crystal  space group  method  mixing enthalpy with respect to Fm-3m TiRu2Si and Fm-3m TiOs2Si [meV atom⁻¹]
TiOsRuSi  F-43m  DFT-r2SCAN  -4.088